r²SCAN predicts that P42/nmc tetragonal HfO2 containing 3.12% calcium and 6.25% niobium on the metal sites (zero stress, one Hf29Nb2CaO64 special quasirandom structure (SQS)) (remark: the same calculation in r2SCAN+rVV10 missed its lab check; the tetragonal cell is distorted, and is tetragonal only on average) has an average clamped static dielectric constant of 29.8, a minimum principal static dielectric constant (clamped, constant strain) of 22.3, an intermediate principal value of the clamped static dielectric tensor of 32.5 and a largest principal static dielectric constant at fixed strain of 34.6.